First-principles data

* Sc3Sb3Se2STe6, free-standing 2D crystal: DFT-PBEsol (remark: doubtful) ionization potential (IP) 4.26 eV
* beta-Si3N4 (0001) in P63/m, slab thickness = 4.4 Å: DFT-PBE ionization potential (IP) 5.84 eV
* β-InGaO3 (100), slab thickness = 19.1 Å: DFT-PBE ionization potential (IP) 6.63 eV
* TiS3 in P21/m, sheet, 1 layer: r2SCAN+D3(BJ) ionization potential (IP) 5.57 eV
* YCl3 in C2/m, free-standing 2D crystal, number of layers: 2: r2SCAN+D3(BJ) ionization potential (IP) 8.65 eV
* IrSi (001) in P213, slab thickness = 4.7 Å: DFT-HSE06 (remark: doubtful: the step to a band edge, which was taken from another method's bands, may not hold here) ionization potential (IP) 5.14 eV
* SiO2, thin film exposing the (100) face, ~8 Å thick: DFT-PBE ionization potential (IP) 8.65 eV
* CdZn3O4 (11-20) in P3m1, slab thickness = 4.9 Å: DFT-r2SCAN ionization potential (IP) 6.07 eV
* Al3GaTe2Se2, sheet: PBE0@PBE (remark: doubtful) ionization potential (IP) 5.94 eV
* AsP (11-20) in R3m, slab thickness = 5.4 Å: DFT-PBEsol ionization potential (IP) 5.01 eV
* NaHS (001) in P21/m, slab thickness = 11.6 Å: DFT-r2SCAN ionization potential (IP) 5.47 eV
* Bi2Sb2S3Te3, antimony-site titanium (Ti_{Sb}) (6-fold site) in a sheet, substituted fraction x = 1/4: revPBE (remark: doubtful) ionization potential (IP) 4.88 eV